Computed values

* dissociation of adsorbed CHNH<sub>2</sub> into adsorbed CNH<sub>2</sub> and H on Mo/Si-terminated tetragonal MoSi<sub>2</sub>(110): RPBE//rev-vdW-DF2 activation barrier from the adsorbed reactant 0.62 eV
* reaction Ir(MeCp)(chd)* → Ir(chd)* + (MeCp)* on Ir(211) precovered with 7.7 O per nm², 1.82 nm² cell, chd: 1,3-cyclohexadiene: r2SCAN+rVV10//rev-vdW-DF2 (remark: the same calculation in rev-vdW-DF2 missed its lab check on clean surfaces' barriers; an adsorbate's ring lies on the surface, and has nearly left its metal; an adsorbed state may be short-lived; the top lies below the separated reactants or products) activation barrier from the adsorbed reactant -0.01 eV